Simulation summary

Calculations on C on N's site next to P on Si's site in β-Si3N4 (P63/m) (charge 0, on the N site with 3 Si at 1.73 to 1.74 Å, atom: N with 1 P at 1.69 Å and 2 Si at 1.76 to 1.78 Å, 1.7 Å from the defect) with r²SCAN yield a net Bader charge on N in the ground state of -2.24 e and a shift in the QTAIM atomic charge of N from its value in the defect-free crystal of 0.07 e. With rev-vdW-DF2, we obtain for Ir_6 on α-cristobalite SiO2(101) with 4.9 F/nm² (lowest-energy isomer identified, without surface reaction) (remark: the same calculation in r2SCAN+rVV10 missed its lab check; rests on an intact structure that is metastable against reacting with the surface) an energy per atom above the bulk-metal reference of 3.35 eV, a binding energy per atom relative to free atoms (positive = bound) of 4.36 eV, a binding energy relative to separate adsorbed clusters of 4 and 2 atoms (positive if bound) of 5.10 eV and a binding energy relative to separate adsorbed clusters of 3 and 3 atoms (positive if bound) of 5.86 eV. Calculations on Al(N(CH3)2)Cl on the Al/Co-terminated CoAl(110) surface with rev-vdW-DF2 yield a shortest adsorbate-to-substrate Al–Co bond distance of 2.45 angstrom, a shortest Al(adsorbate)–Al(surface) bond length of 2.66 angstrom, a shortest adsorbate-to-substrate N–Al bond distance of 2.07 angstrom, an aluminum–nitrogen bond length in the adsorbate of 1.93 angstrom, a carbon–nitrogen bond length in the adsorbate of 1.48 angstrom and an aluminum–chlorine bond length in the adsorbate of 2.14 angstrom. Calculations on the gas-phase dissociative ionization e⁻ + ZnMe(O2CH) → Zn(O2CH)⁺ + CH3 + 2 e⁻ with r²SCAN-D4//ωB97X-D3(BJ) (remark: not checked against measurements) yield a thermodynamic threshold (T = 0 K) of 11.34 eV. Calculations on t-ZrO2:Gd (P42/nmc) with 12.5% Gd on the cation sublattice and 3.12% charge-compensating V_O on the O sublattice (coherent with the (111) plane of the polar phase at +2% biaxial strain, in its own most stable orientation, one SQS supercell (Zr28Gd4O62)) with r²SCAN+rVV10 (remark: the tetragonal cell is distorted, and is tetragonal only on average) yield a density ρ of 6.186 g/cm3 and an effective frequency of the polar phonons of 233 cm-1. With binary-encounter-Bethe (BEB) theory on Hartree-Fock orbitals with an ωB97M-V threshold, we obtain for gaseous SnCl3(NMe2) (name: trichloro(dimethylamido)tin) (remark: not checked against measurements) a peak total electron-impact ionisation cross-section of 19.4 Å² and a position of the maximum in the electron ionisation cross-section of 73 eV. With LAK on r²SCAN geometries, we obtain for an H atom (of a hydroxyl; nearest O at 0.975 and 2.32 Å; its O has Zn at 2.08 Å (which has 4 O), In at 2.20 Å (5 O), In at 2.21 Å (6 O)) at interstitial H (charge -1; as a hydroxyl; nearest metals In at 2.5 Å, Zn at 2.5 Å, In at 2.8 Å, Ga at 2.9 Å and In at 3.0 Å) in low-density amorphous InGaZnO4 (4.75 g/cm³) (remark: such values missed their lab check, which had only other elements; a learned potential made the glass; metals trap two of the electrons, and in HSE06 such forms are almost never as stable as charge +1) a C_Q(²H) of 0.270 MHz and an EFG tensor asymmetry of 0.04. Calculations on the reaction C2H5S* → C2H5* + S* at a full inhibitor layer of ethanethiol (bound by EtSH → C2H5S* + ½ H2; 6.3 per nm²) on bare Ru(0001) (1.57 nm² cell) with transition-state theory on r²SCAN+rVV10 (remark: this method missed its lab check on layers' densities and losses; the loss may only thin the layer; the product can fall back, so it assumes a further step that takes 1 s; the products may lie far above their lowest places) yield a log10 of net reaction events per site per second at 150 °C, disregarding competing reactions of 0.1, a log10 of net reaction events per site per second at 250 °C, disregarding competing reactions of 0.1, a log10 of net reaction events per site per second at 350 °C, disregarding competing reactions of 0.1 and a log10 of net reaction events per site per second at 450 °C, disregarding competing reactions of 0.1.